First-principles data

| compound | symmetry | case | method | remark | result |
|---|---|---|---|---|---|
| monoclinic ZrO2 | P21/c | F on O's site next to interstitial F, charge +1, spin 1/2, on the O site with 3 Zr at a mean 2.09 Å, about C1 symmetry, nucleus: Zr with 7 O at 2.06 to 2.32 Å and 1 F at 2.18 Å, 2.24 Å from the atom with the most spin | r²SCAN on HSE06 geometries | - | e²qQ/h (⁹¹Zr) -24.7 MHz; ∫(ρ↑ − ρ↓) dV over the atom's Voronoi cell -0.005 electrons |
| zircon (ZrSiO4) | - | vacancy-vacancy pair (V_O–V_O), charge +1, spin 1/2, about C2v symmetry, nucleus: Zr with 6 O at 2.11 to 2.23 Å, 2.95 Å from the atom with the most spin | PBEsol on HSE06 geometries | not checked against measurements | e²qQ/h (⁹¹Zr) -39.4 MHz |
| o-HfO2 | Pca21, no. 29 | Zr-O pair (Zr_Hf–O_i), charge +1, spin 1/2, about C1 symmetry, nucleus: Zr with 8 O at 2.05 to 2.30 Å, part of the defect, 2.2 Å from the atom with the most spin | PBEsol on HSE06 geometries | this charge is never the stable one; the electron may be partly the host's own | e²qQ/h (⁹¹Zr) 36.2 MHz; ∫(ρ↑ − ρ↓) dV over the atom's Voronoi cell -0.006 electrons |
| ordered Hf0.5Zr0.5O2 | Pc, no. 7 | Ga-Si pair (Ga_Hf–Si_Hf), polar orthorhombic phase, Hf and Zr in alternate (001) planes, charge 0, spin 1/2, about C1 symmetry, nucleus: Zr with 7 O at 2.01 to 2.39 Å, 2.39 Å from the atom with the most spin | PBEsol on HSE06 geometries | a lower, rearranged state exists | e²qQ/h (⁹¹Zr) -53.5 MHz; ∫(ρ↑ − ρ↓) dV over the atom's Voronoi cell -0.003 electrons |